r2SCAN meta-GGA run on non-crystalline In–Ga–Zn oxide with [In]:[Ga]:[Zn] = 5:1:6, In atom (with a share of the trapped electrons; neighbours O at 2.07, 2.17 and 2.18 Å; nearest metal In at 2.89 Å; 1.57 Å from the defect) at an O vacancy with one H 2.6 Å away (charge -1; as H on metal; the missing O was bonded to 2 In and 2 Zn; the metals nearest to the vacant site are In at 1.6 Å, In at 1.9 Å, Zn at 2.6 Å, Zn at 2.7 Å and Zn at 2.9 Å) (remark: such values missed their lab check, which had only other elements; a learned potential made the glass; it may ionize in a larger cell; metals trap two of the electrons, and in HSE06 such forms are almost never as stable as charge +1) finished: C_Q (e²qQ/h) of ¹¹⁵In = -375 MHz, η (EFG) = 0.73
LAK on r2SCAN geometries run on non-crystalline In–Ga–Zn oxide with [In]:[Ga]:[Zn] = 4:1:1, In atom (bonded to 7 O at 2.10 to 2.62 Å), quenched, defect-free, sample ID 6 (remark: such values missed their lab check, which had only other elements; a learned potential made the glass) finished: C_Q (e²qQ/h) of ¹¹⁵In = 181 MHz
r2SCAN meta-GGA run on amorphous In-Ga oxide (In:Ga = 2:1), In atom (bonded to 6 O; 2.90 Å from the defect) at interstitial H (charge -1; as a hydroxyl; nearest metals In at 2.6 Å, In at 2.6 Å, In at 2.8 Å, In at 2.9 Å and In at 3.3 Å) (remark: such values missed their lab check, which had only other elements; a learned potential made the glass; metals trap two of the electrons, and in HSE06 such forms are almost never as stable as charge +1) finished: C_Q (e²qQ/h) of ¹¹⁵In = -222 MHz, η (EFG) = 0.76
HSE06 on r2SCAN geometries run on non-crystalline In-Ga oxide of metal composition In:Ga = 1:5, In atom (bonded to 5 O; 2.61 Å from the defect) at an O vacancy holding two H (charge +2; as one H on metal and a hydroxyl; the missing O was bonded to 3 Ga; nearest metals Ga at 1.9 Å, Ga at 1.9 Å, Ga at 3.1 Å, Ga at 3.8 Å and Ga at 3.9 Å) (remark: such values missed their lab check, which had only other elements; a learned potential made the glass) finished: C_Q (e²qQ/h) of ¹¹⁵In = -247 MHz